Computed values

Calculations on a neutral W vacancy (V$_{W}$) (next to 4 Nb and 4 W) in tetragonal W$_{3}$Nb$_{2}$ in I4/mmm, #139 (W-rich limit, 25-atom supercell) with r²SCAN yield a defect formation enthalpy ΔH$_{f}$ of 3.69 eV. Calculations on Fe substituting for Ni (site 1 of 2) in PtNi3Si8 in P4/mmm (1 in 6) with PBE yield an a-axis length of 3.866 Å, a lattice constant c of 11.23 Å, an average distance from the impurity site to the 8 nearest atoms of 2.329 Å and an atomic volume change ΔΩ/Ω$_{0}$ of -1.249 %. With PBEsol, we obtain for a neutral Hf vacancy (V$_{Hf}$) in cubic HfCs$_{2}$Cl$_{6}$ in Fm$\bar{3}$m, #225 (36-atom cell, chemical potentials of the pure elements) a defect formation enthalpy ΔH$_{f}$ of 12.96 eV. Calculations on P replacing Te (P$_{Te}$) (next to 3 Ta) in trigonal WTaSe$_{2}$Te$_{2}$ in P3m1, #156 (site fraction 1/8) with LDA (remark: doubtful: the average over energy may be far from the value at the Fermi level itself, and can even change the other way) yield a density of states within about 0.4 eV of the Fermi energy of 0.406 states/eV per atom. With PET-OMat-S (machine-learned potential), we obtain for CoNiAlIn in I4/mmm a volume per atom of 13.7 A^3/atom. Calculations on vanadium replacing Mn in full-Heusler Co$_{2}$MnGe (25% V doping) with PBEsol yield a density of states within about 0.4 eV of the Fermi energy of 0.517 states/eV per atom, a spin polarization around the Fermi energy of 42.96 %, a total magnetization of the cell of 18 μ_B and a maximum local spin moment of 3.012 μ_B. With SevenNet-l3i5 (machine-learned potential), we obtain for monoclinic Al$_{3}$InAsPSb$_{2}$ in Cm, #8 a ΔE$_{f}$ of -0.28 eV per atom. Calculations on IrCoGeSi in P21 with PET-OMat-S (machine-learned potential) yield a ΔE$_{f}$ of -0.35 eV per atom. With PBEsol, we obtain for the (101) surface of VSb2 in I4/mcm (6.3 Å film) a magnetic moment of 0.26 μB per atom. With HSE06@PBE, we obtain for orthorhombic SnSiO$_{4}$ in Cmmm, #65 a theoretical electronic band gap of 4.13 eV. With PBE0@PBE, we obtain for a sheet of Sb2Se2Te in R-3m (1 layer) a valence band maximum below the vacuum level of 6.00 eV. With PBEsol, we obtain for the (010) face of orthorhombic TiGe$_{2}$ in Immm, #71 (7.0 Å thick) an avg. NN distance r$_{NN}$ of 2.704 Å, a geometric slab thickness excluding atomic radii of 5.403 Å and a minimum nearest-neighbour distance of 2.668 Å. With PET-OMat-S (machine-learned potential), we obtain for a neutral As vacancy in In3PAsSb in P3m1 (24-atom cell, from the pure elements) a defect formation enthalpy ΔH$_{f}$ of 1.90 eV. Calculations on triclinic Ga$_{2}$In$_{4}$P$_{3}$As$_{3}$ in P1, #1 with r²SCAN yield an a-axis length of 4.143 Å, a lattice constant b of 7.188 Å and a lattice constant c of 10.97 Å. Calculations on a 2D slab of MoWTe$_{4}$ with r²SCAN yield a valence band maximum below the vacuum level of 4.95 eV. Calculations on the (001) face of cubic SiP$_{2}$ (5.7 Å thick) with r²SCAN yield a work function φ of 4.72 eV. Calculations on beta1-ZnNi with LDA yield a density of states within about 0.2 eV of the Fermi energy of 0.290 states/eV per atom. Calculations on a neutral F vacancy (site 3 of 4) in Mg3CdF8 in P2/m (24-atom cell) with PBEsol (remark: doubtful) yield a total magnetization of the cell of 0.123 μ_B and a maximum local spin moment of 0.019 μ_B. With PBEsol, we obtain for the (100) surface of TiNiGeSi in Pmn21 (5.8 Å film) a work function φ of 4.50 eV. With PBE0@PBE, we obtain for wurtzite AlP in P63mc a theoretical electronic band gap of 3.33 eV. In the lab, AlP (phase not stated) shows a band gap of 2.5 eV (at 0 or 4 K). With MACE-MPA-0 (machine-learned potential), we obtain for a substitutional Ni dopant (Ni$_{Mo}$) in cubic Mo in Im$\bar{3}$m, #229 (site fraction 1/32) a substitutional energy of 0.85 eV. Calculations on the (0001) face of trigonal Ni$_{2}$Co in P$\bar{3}$m1, #164 (12.0 Å thick) with r²SCAN yield a magnetic moment of 1.12 μB per atom. With LDA, we obtain for trigonal GaInSbAs in P3m1, #156 a density of states within about 0.2 eV of the Fermi energy of 0.113 states/eV per atom. With HSE06@PBE, we obtain for the (001) face of rock-salt ZnO (4.3 Å thick) a theoretical direct band gap of 3.788 eV. In the lab, bulk ZnO (wurtzite, P63mc) shows a band gap of 3.2 eV.